PET-OMat-S (machine-learned potential) gives monoclinic TiNb2Al8 (C2/m) a cell volume per atom of 16.2 Å³/atom. MACE-MPA-0+D3(BJ) (machine-learned potential) predicts that Cd2InGa3O8 (R-3m) has an enthalpy of formation of -1.80 eV atom⁻¹. HSE06@PBE gives a (010)-oriented monoclinic RbBSe3 surface (P2_1/c) (6.1 Å film) an electron affinity of 1.58 eV. HSE06@PBE gives a (001)-oriented alpha-PbF2 surface (Pnma) (3.9 Å film) a theoretical E_g of 5.68 eV. In experiments on bulk PbF2 (cubic, Fm-3m), the band gap is 5.0 eV. DFT-PBE gives the point defect v_Co^{0} (4-fold site) in cubic Hf4Co7Ge6 (Im-3m) (34-atom cell) an average DOS within approximately ±0.4 eV of the Fermi level of 0.531 states/eV per atom. PET-MAD-S 1.6 (machine-learned potential) predicts that the point defect Bi_Ge (next to 4 Ge) in cubic Si3Ge5 (P-43m) (1 in 20) has an energy of substitution of 1.31 eV. TPSS predicts that the point defect Te_Sb in orthorhombic Al4As3Sb (Pmm2) (1 in 4) (remark: doubtful: it includes the strain energy of another functional's geometry) has an energy of substitution of 0.40 eV. DFT-r2SCAN predicts that the point defect In_Al^{0} (site 1 of 2) in monoclinic In2GaAl2P5 (Cm) (30-atom cell) has a mean outward NN displacement Δr around the defect of 0.142 angstrom and a maximum host-atom displacement Δr_max of 0.157 angstrom.